Ru(0001)-(2×2)-O (0.25 ML, hcp sites), reaction Hf(NEtMe)4 → Hf(NEtMe)3* + NEtMe* (Hf(NEtMe)4 = tetrakis(ethylmethylamido)hafnium), 1.01 nm² cell, gas at 10 Pa by transition-state theory on optB88-vdW//r²SCAN+rVV10 (remark: r2SCAN+rVV10 missed its lab check on sticking probabilities; crowded by its periodic images) → log10 of the rate constant of the reaction from the adsorbed state in s⁻¹ (250 °C) 11.4
amorphous SiO2 with 4.1 OH per nm², reaction Mo(CO)6 → Mo(CO)5* + CO at a full inhibitor layer of HCOOH (bound by HCOOH + OH* → CHO2* + H2O; 4.1 per nm²), 1.45 nm² cell, gas at 10 Pa by transition-state theory on rev-vdW-DF2//r²SCAN+rVV10 (remark: not checked against measurements; an unconfirmed saddle; one patch of a glass that a learned potential made; the slab has a lower form; with estimated vibrations) → log10 of the rate constant of the reaction from the adsorbed state in s⁻¹ (250 °C) -1.4
amorphous Si3N4 with 4.3 NH2 and 4.3 NH per nm², reaction N-H* + HfCp(NMe2)3 → N-Hf(C5H5)(NMe2)2* + HNMe2 (HfCp(NMe2)3 = (cyclopentadienyl)tris(dimethylamido)hafnium) at a full inhibitor layer of butyltrihydroxysilane (bound by Si(nBu)(OH)3 + NH2* → SiC4H11O3* + NH3; 3.4 per nm²), less one molecule per cell,, 1.16 nm² cell, gas at 10 Pa by transition-state theory on rev-vdW-DF2//r²SCAN+rVV10 (remark: not checked against measurements; an unconfirmed saddle; its edge-sharing tetrahedra may be unusually reactive; one patch of a glass that a learned potential made; the reference layer relaxed to a lower form; the slab has a lower form; with estimated vibrations) → log10 of the rate constant of the reaction from the adsorbed state in s⁻¹ (250 °C) -11.9
bare (110) face of tungsten, reaction [C2H5S]* + Mo(CO)6 → [C2H5S]Mo(CO)5* + CO at a full inhibitor layer of ethanethiol (bound by EtSH → C2H5S* + ½ H2; 6.1 per nm²), 1.48 nm² cell, gas at 10 Pa by transition-state theory on rev-vdW-DF2//r²SCAN+rVV10 (remark: not checked against measurements; from a constrained structure, not a true saddle; with estimated vibrations) → log10 of the rate constant of the reaction from the adsorbed state in s⁻¹ (250 °C) -34.3
amorphous Al2O3 with 7.2 OH per nm², reaction O-H* + Hf(MeCp)2Me2 → O-Hf(MeCp)Me2* + MeCpH (Hf(MeCp)2Me2 = dimethylbis(methylcyclopentadienyl)hafnium), 2.22 nm² cell, gas at 10 Pa by transition-state theory on rev-vdW-DF2//r²SCAN+rVV10 (remark: this method missed its lab check on sticking probabilities; includes a surface proton's move; one patch of a glass that a learned potential made; the slab has a lower form; with estimated vibrations) → log10 of the rate constant of the reaction from the adsorbed state in s⁻¹ (250 °C) 2.9
a-HfO2 (6.7 OH/nm²), reaction [C5H7O2]* + Hf(OtBu)4 → OtBu* + [C5H7O2]Hf(OtBu)3* (Hf(OtBu)4 = tetrakis(tert-butoxo)hafnium) at a full inhibitor layer of acetylacetone (enol) (bound by Hacac + OH* → C5H7O2* + H2O; 3.3 per nm²), less one molecule per cell,, 1.19 nm² cell, gas at 10 Pa by transition-state theory on ωB97M-V//r²SCAN+rVV10 (remark: not checked against measurements; an unconfirmed saddle; crowded by its periodic images; one patch of a glass that a learned potential made; with estimated vibrations) → log10 of the rate constant of the reaction from the adsorbed state in s⁻¹ (250 °C) -8.6